DFT results

| crystal | space group | case | functional | remark | result | experiment |
|---|---|---|---|---|---|---|
| WO₃ | P-42₁m | -2.25% biaxial strain in the (100) plane | TM | doubtful: the cells may differ in a second way, such as a distortion that only some of them made, so their differences needn't come from the stated change | calculated band gap 1.84 eV | WO3 (P21/c): band gap = 2.6 eV (n-type) |
| ScPt₈ | I4/mmm | - | DFT (PBEsol) | - | energy of formation -0.49 eV/atom | - |
| Nb3WCN2 | Imm2 | - | DFT-LDA | - | density of states within about 0.2 eV of the Fermi level 0.366 states/eV per atom | - |
| Ba₃NiO₄ | R-3c | -1.2% uniaxial strain along [11-20] | MACE-MPA-0+D3(BJ) (machine-learned potential) | - | volume 18.7 Å³/atom | - |
| PtPdAl₂ | Fm-3m | - | r2SCAN meta-GGA | - | density of states within about 0.2 eV of the Fermi level 0.306 states/eV per atom; mean Fermi velocity 10.45 10⁵ m/s | - |
| V₂MoCr | F-43m | +1.5% biaxial strain in the (001) plane | r2SCAN meta-GGA | - | volume 13.5 Å³/atom | - |
| Au₂HgSiSSe₃ | Cm | - | HSE06 hybrid DFT | - | density 7.028 g/cm³; mean distance to the nearest neighbour 2.313 Å; lattice constant a 9.007 Å; lattice constant b 7.879 Å; lattice constant c 7.347 Å; β of the conventional cell 126.1 ° | - |
| Bi₂ScAlO₆ | R3 | +1.5% biaxial strain in the (0001) plane, other dimensions held | DFT (PBEsol) | - | static permittivity 46.1 | - |
| VAu | P4/nmm | on the lattice of TiAu | r2SCAN meta-GGA | - | net moment 0.52 μB/atom | - |
| Sr₂NiAuN | P4/mmm | - | DFT (PBEsol) | without LO-TO splitting | top optical phonon 775 cm-1 | - |
| GaAl₂P₃ | Cmc2₁ | - | HSE06 hybrid DFT | - | calculated band gap 2.50 eV | - |
| Zr₂MoAu | Fm-3m | - | DFT-LDA | - | density of states within about 0.2 eV of the Fermi level 0.779 states/eV per atom; mean Fermi velocity 4.068 10⁵ m/s | - |